Q: What does DFT (PBE) give for tetragonal ordered Hf₀.₅Ti₀.₅O₂ (0 0 1) (space group P4̄2₁m, No. 113) (film thickness 12.3 Å) (remark: doubtful: it includes the strain energy of another functional's geometry)?
A: The surface energy per unit area is 1.7 J/m^2.

Q: What does DFT (r2SCAN) give for rhombohedral rubidium hexafluoroantimonate (112̄0) (space group R3̄, No. 148) (film thickness 7.7 Å)?
A: The surface energy per unit area is 0.1 J/m^2.

Task: estimate the DFT (r2SCAN) result for rhombohedral MnFePtNi (112̄0) (space group R3m, No. 160) (film thickness 8.0 Å) (remark: not the ground state; doubtful: it includes the strain energy of another functional's geometry).
Answer: surface energy per unit area 2.0 J/m^2

Task: estimate the DFT (PBE) result for zircon lutetium orthovanadate (1 1 0) (film thickness 10.0 Å).
Answer: surface energy per unit area 0.7 J/m^2

Q: What does DFT (PBEsol) give for monoclinic lithium hafnate (0 1 0) (space group C2/c, No. 15) (film thickness 8.9 Å)?
A: The surface energy per unit area is 2.6 J/m^2.

Q: What does DFT (PBE) give for orthorhombic WMo₂Si₆ (0 0 1) (space group C222, No. 21) (film thickness 13.2 Å) (remark: doubtful: it includes the strain energy of another functional's geometry)?
A: The surface energy per unit area is 1.9 J/m^2.

Task: estimate the CHGNet 0.3.0+D3(BJ) (machine-learned potential) result for the (0001) surface of α-Ga2O3 (space group R-3c) (4.5 Å film).
Answer: surface energy per unit area 0.9 J/m^2

Task: estimate the DFT (PBEsol) result for orthorhombic ZnAsS (0 1 0) (space group Pnma, No. 62) (film thickness 5.5 Å).
Answer: surface energy per unit area 0.5 J/m^2

Task: estimate the PET-OMat-S (machine-learned potential) result for triclinic ordered In₀.₇₅Ga₀.₂₅Te (0 1 0) (space group P1̄, No. 2) (film thickness 20.9 Å).
Answer: surface energy per unit area 0.2 J/m^2

Q: What does PET-MAD-S 1.6 (machine-learned potential) give for the (11-20) surface of Ga3SbAs2 (space group P3m1) (10.4 Å film)?
A: The surface energy per unit area is 0.6 J/m^2.

Task: estimate the PBE+D3(BJ) result for orthorhombic ordered Ge₀.₂₅Si₀.₇₅O₂ (0 1 0) (space group Immm, No. 71) (film thickness 9.0 Å) (remark: doubtful: it includes the strain energy of another functional's geometry).
Answer: surface energy per unit area 1.7 J/m^2

Q: What does PET-OMat-S (machine-learned potential) give for the (001) surface of HfZrO4 (space group P-421m) (6.4 Å film)?
A: The surface energy per unit area is 1.4 J/m^2.

Q: What does DFT (r2SCAN) give for the (11-20) surface of CdHgTe2 (space group R3m) (7.0 Å film)?
A: The surface energy per unit area is 0.2 J/m^2.

Q: What does DFT (PBE) give for the (110) surface of GeSiO4 (space group I41md) (8.6 Å film) (remark: doubtful: it includes the strain energy of another functional's geometry)?
A: The surface energy per unit area is 0.8 J/m^2.

Task: estimate the DFT (r2SCAN) result for rhombohedral ordered Sn₀.₂Ge₀.₈Se₀.₂Te₀.₈ (112̄0) (space group R3m, No. 160) (film thickness 8.4 Å).
Answer: surface energy per unit area 0.3 J/m^2

Q: What does MEAM (force field) give for rhombohedral PdNi (101̄0) (space group R3̄m, No. 166) (film thickness 5.4 Å)?
A: The surface energy per unit area is 1.6 J/m^2.

Q: What does LAK give for tetragonal strontium lanthanum gallate (1 0 0) (space group I4mm, No. 107) (film thickness 9.6 Å) (remark: doubtful: it includes the strain energy of another functional's geometry)?
A: The surface energy per unit area is 1.2 J/m^2.

Q: What does WC give for L12 Ni₃Fe (1 1 1) (film thickness 6.0 Å) (remark: doubtful: it includes the strain energy of another functional's geometry)?
A: The surface energy per unit area is 2.4 J/m^2.

Task: estimate the PET-OMat-S (machine-learned potential) result for rhombohedral Hf₂NP (112̄0) (space group R3̄m, No. 166) (film thickness 3.4 Å).
Answer: surface energy per unit area 1.3 J/m^2

Q: What does optB88-vdW give for tetragonal MoGeSi (1 1 0) (space group I4mm, No. 107) (film thickness 6.9 Å) (remark: doubtful: it includes the strain energy of another functional's geometry)?
A: The surface energy per unit area is 1.9 J/m^2.

Task: estimate the DFT (PBEsol) result for orthorhombic ordered ThSi₀.₅Ge₀.₅ (0 1 0) (space group Pmc2₁, No. 26) (film thickness 5.9 Å).
Answer: surface energy per unit area 1.5 J/m^2

Q: What does DFT (PBEsol) give for tetragonal VNbO₄ (1 0 0) (space group I4̄m2, No. 119) (film thickness 7.7 Å)?
A: The surface energy per unit area is 0.8 J/m^2.

Task: estimate the DFT-LDA result for cubic palladium diselenide (0 0 1) (film thickness 6.2 Å) (remark: doubtful: it includes the strain energy of another functional's geometry).
Answer: surface energy per unit area 0.6 J/m^2

Q: What does MEAM (force field) give for trigonal Fe₃Co₂Ni (112̄0) (space group P3̄m1, No. 164) (film thickness 8.0 Å)?
A: The surface energy per unit area is 2.2 J/m^2.